{"formula": "Au1 Ca1 In4 Ir1 Sr1", "sg": "No. 1", "xc": "r2SCAN", "average distance from Ca to its 13 nearest neighbors [Å]": 3.400}